Crystal  Symmetry  System  Method  Remark  Result
Ru  Fm-3m  in tension along [210], other stresses relaxed  DFT-r2SCAN  past the first instability in r2SCAN  minimum eigenvalue of the acoustic tensor at 7.5% tensile strain 115.0 GPa; minimum eigenvalue of the acoustic tensor at 10% tensile strain 99.2 GPa; minimum eigenvalue of the acoustic tensor at 15% tensile strain 31.3 GPa
low-density a-InGaZnO₄ (ρ = 5.53 g/cm³)  -  mean spectrum of 8 random O atoms, quenched, defect-free, sample ID 5, 1 eV broadening applied, energy calibrant: measured ZnO peak  r2SCAN with a full core hole  not checked against measurements; a learned potential made the glass  O K-edge XANES peak cross-section (only peak) 1.04 Mb
baddeleyite-type hafnium dioxide  -  pair made of a W dopant on a Hf site and a Sn dopant on a Hf site, charge +1, spin 1/2, about C1 symmetry, nucleus: Sn with 6 O at 2.02 to 2.17 Å, part of the defect, 3.65 Å from the atom with the most spin  DD-PBE0 on HSE06 geometries  the isotropic part lacks core polarization  Fermi contact term of the ¹¹⁹Sn hyperfine interaction -86.8 MHz; axial component b of the tin-119 hyperfine tensor (A∥ = A_iso + 2b) -2.40 MHz
elementary step CHCHCH* + * → C₂H₂* + CH* on Ir(100)  -  -  harmonic transition-state theory on optB88-vdW//rev-vdW-DF2  the same calculation in rev-vdW-DF2 missed its lab check on barriers  log10 of the rate constant of the forward reaction in s⁻¹ at 200 °C 2.8; log10 of the rate constant of the forward reaction in s⁻¹ at 300 °C 4.6; log10 of the rate constant of the forward reaction in s⁻¹ at 400 °C 5.9; log10 of the site-normalized backward rate constant in s⁻¹ at unit coverages, 300 °C -0.8
Al₂O₃/As-terminated GaAs(001)  -  As atom (bonded to 2 Ga at 2.48 to 2.54 Å and 1 As at 2.48 Å; 0.0 Å from the defect's centre; 1.2 Å into the GaAs from the interface) at an As dangling bond (backed by two Ga and one As) (charge -1; 1.2 Å into the GaAs from the interface) in a stack  DFT-HSE06  one small model of the interface  q_As (IAO, ground state) -0.10 e
a-In–Ga–Zn–O with cation ratio In:Ga:Zn = 10:1:1  -  O atom (bonded to 4 In; 3.48 Å from the defect) at interstitial H (charge -1; as a hydroxyl; nearest metals In at 2.6 Å, In at 2.6 Å, In at 2.7 Å, In at 2.8 Å and In at 3.1 Å)  LAK on r2SCAN geometries  such values missed their lab check; a learned potential made the glass; it may ionize in a larger cell; metals trap two of the electrons, and in HSE06 such forms are almost never as stable as charge +1  nuclear quadrupole coupling constant C_Q of ¹⁷O 1.57 MHz
bare RuAl(110) surface  -  ordered monolayer of the thiol C11H22S (R-SH → RS* + ½ H2, R = undec-10-enyl), Γ = 5.32 molecules nm⁻², 2/cell  r2SCAN+rVV10 on rev-vdW-DF2 geometries  not checked against measurements; r2SCAN+rVV10's magnetism here may be an artefact  SAM formation energy per molecule vs the unfunctionalized surface and gas-phase precursor (negative if exothermic) -2.93 eV; work function of the bare surface 4.81 eV
reaction dmap* → CH3N(CH3)CH2C(CH3)O* + H* on Ni-terminated δ-Ni2Si(100) (axes b < a < c) precovered with 15.3 Si per nm²  -  1.05 nm² cell, dmap: 1-dimethylamino-2-propoxide  harmonic transition-state theory on optB88-vdW//rev-vdW-DF2  the same calculation in rev-vdW-DF2 missed its lab check on clean surfaces' barriers; a structure isn't fully relaxed  log10 of the rate constant of the forward reaction in s⁻¹ at 200 °C -6.8; log10 of the rate constant of the forward reaction in s⁻¹ at 300 °C -3.2; log10 of the rate constant of the forward reaction in s⁻¹ at 400 °C -0.7
abstraction reaction Al(CH₃)₃ + CF₃ → Al(CH₂)(CH₃)₂ + CHF₃ in the gas phase  -  -  ωB97M-V//ωB97X-D3(BJ)  this method missed its lab check on activation energies  activation enthalpy at 298 K relative to the separated reactants on the doublet surface 25.3 kJ mol⁻¹
thermal ALD of CuAl on Al/Cu-terminated η2-CuAl(001) (axes b < c < a) from Cu(hfac)2, then Al(CH3CH(CH2)CH3)3  -  doses: 10 Pa for 2 s then 100 Pa for 10 s, with 5 s purges, hfac: hexafluoroacetylacetonate  a mean-field microkinetic model on RPBE//rev-vdW-DF2 (worse than guessing on published processes)  this model missed its lab check; the precursor already loosens a ligand as it lands; the model has no sink for the precursor's carbon, so any that stays limits growth; saturation is unsure, as dense layers rebuild the surface; no growth of CuAl, with solid Al2O3 favoured; that may be false, as this functional puts deposition too far uphill  net growth per cycle of aluminum at a deposition temperature of 100 °C 0.00 atoms/nm²; net growth per cycle of copper at a deposition temperature of 100 °C 0.00 atoms/nm²; net growth per cycle of aluminum at a deposition temperature of 300 °C 0.00 atoms/nm²; net growth per cycle of copper at a deposition temperature of 300 °C 0.00 atoms/nm²; net growth per cycle of aluminum at a deposition temperature of 400 °C 0.00 atoms/nm²; net growth per cycle of copper at a deposition temperature of 400 °C 0.00 atoms/nm²
substitution of Si by Al at the coincidence interface formed by the Si-terminated (111) surface of CoSi₂ and the N-terminated (0001) surface of WC-type TaN  -  A = 0.86 nm² per solute, coincidence lattice of 7:12 surface meshes, azimuthal rotation 10.9°, TaN strained by -2.2% and -2.2%  DFT-r2SCAN  not checked against measurements; an idealized interface, with no sites tried inside the TaN; a lower structure may exist; the clean interface may be only metastable  min E_seg vs. substitutional solute in bulk CoSi₂ (E_seg < 0: segregation favored) -0.88 eV
a-In–Ga–Zn–O with cation ratio In:Ga:Zn = 4:2:3  -  O atom (neighbours Ga at 1.84 Å (which has 3 O), In at 2.17 Å (6 O), In at 2.19 Å (6 O), Zn at 2.49 Å (5 O); 2.72 Å from the defect) at an O vacancy holding one H (charge 0; as H on metal; the missing O was bonded to 1 In, 1 Ga and 2 Zn; nearest metals Zn at 1.8 Å, Ga at 1.9 Å, Zn at 2.1 Å, In at 2.6 Å and Zn at 3.3 Å)  HSE06 on r2SCAN geometries  not checked against measurements; a learned potential made the glass; it may ionize in a larger cell; this form is never the stable one in HSE06  ¹⁷O a_iso -79.4 MHz; principal value of A(¹⁷O) with the smallest magnitude -71.3 MHz; ¹⁷O hyperfine principal value (intermediate in magnitude) -71.5 MHz; largest-magnitude ¹⁷O A-tensor principal component -95.5 MHz
hydrogenated amorphous carbon (a-C:H) with 36% H (modelled as C96H54)  -  reaction C=C + HBr → C(Br)-CH of one molecule with one C=C bond, at one 1.34 Å bond picked as typical, with the attacked C bonded to 1 H and 2 C, and the double bond's other C to 3 C at angles of 113° and 127° to the bond, with the molecule beside it, before it reacts  r2SCAN+rVV10  the glass is a bond-switching model  distance from the attacked C to the double bond's other C 1.34 Å; distance of the molecule's bromine atom from the attacked carbon atom 4.09 angstrom; distance between the attacking molecule's bromine and the transferring hydrogen 1.45 angstrom; distance from the double bond's other C to the transferred H 2.68 Å
amorphous Ga-Zn oxide (Ga:Zn = 1:2)  -  Zn atom (with a share of the trapped electrons; neighbours O at 1.89, 2.03 and 2.28 Å; nearest metal Zn at 2.47 Å; 3.88 Å from the defect) at interstitial H (charge -1; as a hydroxyl; nearest metals Zn at 2.4 Å, Zn at 2.4 Å, Zn at 2.7 Å, Zn at 2.9 Å and Ga at 3.3 Å)  HSE06 ΔSCF on r2SCAN geometries  not checked against measurements; a learned potential made the glass; metals trap two of the electrons, and in HSE06 such forms are almost never as stable as charge +1; includes a lasting rearrangement of the glass; without the cell's charged background, about 0.2 eV higher per unit of positive charge  EB(Zn 2p) − ⟨EB(Zn 2p, defect-free film)⟩ 0.02 eV
Ta(CH₃OH)(CH₃O)₄(NH)(ads) on nitrogen-terminated ε-TaN(101̄1)  -  -  optB88-vdW//rev-vdW-DF2  the same calculation in rev-vdW-DF2 missed its lab check; some starts fell apart, so it may be short-lived  E_f [Ta(s)/CH₄(g)/H₂O(g)/NH₃(g)/H₂(g) references] -3.17 eV
Ga₂O₃ in the amorphous state  -  Ga atom (with a share of the trapped electrons; neighbours O at 1.88 and 1.99 Å; H at 1.58 Å; nearest metal Ga at 2.40 Å; 1.0 Å from the defect) at an O vacancy with one H 2.3 Å away (charge -1; as H on metal; the missing O was bonded to 3 Ga; the metals nearest to the vacant site are Ga at 1.0 Å, Ga at 1.7 Å, Ga at 3.0 Å, Ga at 3.5 Å and Ga at 3.6 Å)  r2SCAN ΔSCF  not checked against measurements; a learned potential made the glass; metals trap two of the electrons; includes a lasting rearrangement of the glass; without the cell's charged background, about 0.2 eV higher per unit of positive charge  EB(Ga 2p) − ⟨EB(Ga 2p, defect-free film)⟩ -0.36 eV
h-boron nitride  -  N antisite on the B site, total spin moment of 1 μB in the +1 charge state and 0 μB in the 0 charge state  DD-r2SCAN  such values missed their lab check  vertical emission energy for recombination of a conduction band electron with the defect in charge state +1 3.18 eV; vertical photoionization energy for electron emission from charge state 0 5.24 eV; classical (Franck-Condon) emission energy for radiative hole capture at charge 0 1.50 eV; Franck-Condon photoionization energy for hole release from charge +1 3.56 eV
α-cristobalite SiO2(101) with 4.9 single silanols per nm²  -  reaction O-Mn(C5H5)* + NH3 → O-Mn(NH2)* + CpH (co-reactant's ligand exchange; following O-H* + MnCp2 → O-Mn(C5H5)* + CpH; the grafted Mn is bonded to one O and one OH of the surface), 1.63 nm² cell  transition-state theory on ωB97M-V//r2SCAN+rVV10  r2SCAN+rVV10 missed its lab check on barriers; the products lie above the transition state; the reference surface isn't in its lowest form  log10 of the rate constant in s⁻¹ from the adsorbed state at 400 °C 1.3
SiC  P63mc  Sn on Si's site at the Si core of the basal 90° Shockley partial, 4H polytype, Burgers vector 1/3⟨1-100⟩, line along ⟨11-20⟩, glide plane (0001), core structure: glide set, with the single-period reconstruction, one defect per 12.3 Å of line  DFT-r2SCAN  -  nearest-neighbour distance of Sn in the bulk, charge state 0 2.09 angstrom; Löwdin atomic charge on Sn in the bulk (q = 0) 1.09 e; V_rel in bulk (charge state 0) 9.6 Å^3
pristine Au(111)  -  ordered monolayer of the alcohol C8H18O (R-OH → RO* + ½ H2, R = octyl), Γ = 5.49 molecules nm⁻², 2/cell  optB88-vdW on rev-vdW-DF2 geometries  not checked against measurements; without the herringbone reconstruction  SAM formation energy per molecule vs the unfunctionalized surface and gas-phase precursor (negative if exothermic) -0.06 eV
intermediate of the gas-phase ligand exchange MoHCp(CO)3 + AlCl3 → MoHCl(CO)3 + AlCpCl2  -  spin singlet, original and newly formed bonds coexisting  ωB97X-D3(BJ)  -  r(Mo–C) of the scissile bond 2.65 angstrom; bond order (Mayer) of the Mo–C bond broken on going from reactants to products 0.55; r(Al–Cl) of the scissile bond 2.19 angstrom; bond order (Mayer) of the Al–Cl bond broken on going from reactants to products 0.81; Mo-Cl internuclear distance for the bond formed in going from reactants to products 2.55 angstrom; Mo-Cl Mayer bond order (bond formed by the reaction) 0.50
a single Bi adatom on Cu(110)  -  -  DFT-PBEsol  the same calculation in r2SCAN+rVV10 missed its lab check on barriers  hopping diffusion barrier E_hop along the lowest-barrier direction 0.284 eV; second-lowest directional hopping barrier for surface diffusion 1.390 eV
niobium disilicide  No. 180  vacancy-assisted Pt migration, replacing niobium, with a niobium-site vacancy as its partner  optB86b-vdW on r2SCAN geometries  not checked against measurements  solute–vacancy binding energy (positive = attractive) 0.36 eV
amorphous oxide of In and Zn in the atomic ratio 1:5  -  O atom (bonded to 1 In and 3 Zn; 3.03 Å from the defect) at an O vacancy (charge 0; the missing O was bonded to 2 In and 2 Zn; nearest metals In at 1.2 Å, Zn at 2.0 Å, In at 2.5 Å, Zn at 2.7 Å and Zn at 3.6 Å)  DFT-r2SCAN  such values missed their lab check; a learned potential made the glass  nuclear quadrupole coupling constant C_Q of ¹⁷O 2.08 MHz; EFG asymmetry parameter η 0.31
SnS₂ bilayer with antiparallel layers shifting laterally from AbC AcB to AbC BaC stacking order  -  out-of-plane pressure of 1 GPa, stacking labeled bottom to top, anions in uppercase  rev-vdW-DF2  not checked against measurements; this method probably binds layers somewhat too strongly  sliding activation barrier Ea 29.56 meV per unit cell; sliding energy barrier per unit area 2.526 meV/Å^2
AlN (P63mc) at a doping level of 1.3×10²¹ cm⁻³ (2.78% substitution of Al by Sn)  -  without spin-orbit coupling, periodic arrangement of neutral dopant atoms, undoped bulk r2SCAN cell dimensions  HSE06 on r2SCAN geometries  not checked against measurements; one dopant per cell can't show mixed charge states  number of free carriers per dopant atom in the host bands 0.00
gas-phase reaction GeH(OCH₃)₃ + CH₃OH → Ge(OCH₃)₄ + H₂  -  -  ωB97X-D3(BJ)  -  activation entropy ΔS‡ at 298 K and 1 bar for the singlet pathway from isolated reactants -174.3 J/(mol K); ZPE correction to the singlet barrier height measured from the isolated reactants -6.9 kJ mol⁻¹
baddeleyite (zirconium oxide)  -  Ga dopant on a Zr site, charge +1, spin 1, about C1 symmetry, nucleus: Ga with 5 O at 1.89 to 2.13 Å, part of the defect, 2.13 Å from the atom with the most spin  PBEsol on HSE06 geometries  a lower, rearranged state exists  ⁶⁹Ga quadrupole coupling constant 22.4 MHz; site spin magnetisation (Voronoi-cell integration) -0.008 electrons
bare cubic zinc-blende ZnS(110)  -  etch step CH3F(g) → CH3 (on 1 S) + F (on 1 Zn) (CH3F breaking its C-F bond), in-plane supercell area: 1.22 nm2  ωB97M-V//r2SCAN+rVV10  not checked against measurements  E_ads of the reactant prior to reaction (more negative = stronger binding) -0.48 eV; ΔE_rxn (separated reactants → product) -0.32 eV
A-type lanthanum(III) oxide  -  C dopant on an O site, net magnetization 1 μB (q = +3), 2 μB (q = +2), metastable geometry for q = +2  DFT-r2SCAN  one charge is never the lowest (negative U); such values missed their lab check  structural relaxation energy of the q = +3 state from the atomic positions of the q = +2 state 1.08 eV; Huang–Rhys factor on the q = +3 potential energy surface, starting from the q = +2 structure 47; effective vibrational energy ħΩ of the charge +3 state along the +3/+2 configuration coordinate 18 meV; effective vibrational energy ħΩ of the charge +2 state along the +3/+2 configuration coordinate 17 meV
bilayer of WSiGeN4 (N-Si-N-W-N-Ge-N from the bottom) on WSiGeN4 (N-Ge-N-W-N-Si-N from the bottom) sliding from AbBcBbA BaAcAaB to AbBcBbA CbBaBbC stacking  -  stacking sequence read from the bottom up, capital letters denote anions  r2SCAN+rVV10  not checked against measurements  peak interlayer shear stress (out of AbBcBbA BaAcAaB stacking) 1368 MPa
molecular O₂ interstitial defect in amorphous InZnO (In/Zn = 2/1)  -  at a site beside a void where it rests at charge 0 as a triplet O2 molecule, with O bonded to Zn at 2.45 Å, and O bonded to In at 2.59 Å, Fermi level at the conduction band minimum, against O2 gas  DFT-r2SCAN  a learned potential made the glass; not checked against measurements, and a related check on crystals missed; without dispersion; one site in one model; includes a lasting rearrangement of the glass  E_form, charge state -1 0.95 eV